Simulation summary

[rev-vdW-DF2] the reaction Hf(N(CH3)2)2N* → Hf(N(CH3)2)N* + N(CH3)2* on Hf/N-terminated HfN(100) (remark: the saddle has no imaginary mode on a rigid slab; the program warned about an electronic state): breaking Hf-N bond distance at the TS = 3.52 Å, q_ads(TS), net Bader charge = -1.13 e, ZPE correction to the forward barrier = -0.05 eV